Calculations on the Al vacancy on Al/Lu-terminated C15 Al2Lu(110) (ideal cut, lowest-energy termination) with r2SCAN (remark: not checked against measurements; its lowest form is Al vacancy plus Al on Lu's site plus Lu on Al's site; uses lower magnetic states in which it wasn't relaxed; a lower electronic state may exist; this ideal face wouldn't be stable in equilibrium) yield an effective formation energy, measured from the perfectly stoichiometric bulk crystal at 300 °C of 0.78 eV.

With RPBE, we obtain for the Ti adatom on Al-terminated Cmmm Al2Ti(110) (ideal cut from the bulk, energetically most favorable termination, b longer than a) (remark: not checked against measurements; its lowest form is Ti on Al's site plus Al adatom; uses lower magnetic states in which it wasn't relaxed; this ideal face wouldn't be stable in equilibrium) an effective formation energy, measured from the perfectly stoichiometric bulk crystal at 300 °C of 0.67 eV.

Calculations on the rhodium adatom on the Si termination of MnP-type RhSi(011) (unreconstructed surface, lowest-energy termination) with r2SCAN (remark: not checked against measurements; may include the magnetism of the slab's underside; uses lower magnetic states in which it wasn't relaxed) yield an effective formation energy, measured from the perfectly stoichiometric bulk crystal at 300 °C of 1.41 eV.

With r2SCAN, we obtain for Al–Ta vacancy pair in Al3Ta (space group I4/mmm) (D0₂₂ phase) (remark: this method missed its lab check on diffusion in compounds) an effective energy of formation of the defect at 300 °C, stoichiometric crystal of 2.91 eV.